- Rb8Li8Mg7CrO16 (P1): DFT-r2SCAN density 3.61 g/cm³, energy above competing phases 87 meV/atom, cohesive energy 4.03 eV/atom